DFT results

| formula | space group | system | theory | remark | result |
|---|---|---|---|---|---|
| Ge1 Hg1 Te1 | P3m1, trigonal | - | r²SCAN+rVV10 | - | density of electronic states g(E) within roughly 0.4 eV on either side of the Fermi level 0.234 states/eV per atom |
| Nb1 Pd7 | I4/mmm, tetragonal | (100)-oriented surface, 9.8 Å thick film | HSE06 | - | calculated band gap Eg 0.0 eV |
| ZrWMoS6 | Cm | sheet, 1 layer | rVV10 | - | cleaving energy 0.4 J/m^2 |
| 2H-cadmium(II) iodide | P3̄m1, trigonal | 2D sheet, thickness 1 layer | r²SCAN+rVV10 | - | CBM depth below vacuum 3.8 eV |
| C1 Hf3 N3 Zr1 | Pm3̄m, cubic | Cl_N defect, 1 out of 12 | PBEsol | - | energy of substitution 4.3 eV |
| Mg1 Pt6 Ti1 | P4/mmm, tetragonal | V_Ti⁰ defect, relative to the pure elements, supercell of 32 atoms | OFR2 | doubtful: it includes the strain energy of another functional's geometry | formation enthalpy 4.8 eV |
| GaS2 | P-1 | sheet, 1 layer | vdW-DF-cx | - | calculated band gap Eg 1.1 eV |
| Ba1 Si1 Te3 | P1̄, triclinic | (100)-oriented surface, 5.6 Å thick film | PBEsol+D3(BJ) | doubtful: it includes the strain energy of another functional's geometry | surface energy γ 0.3 J/m^2 |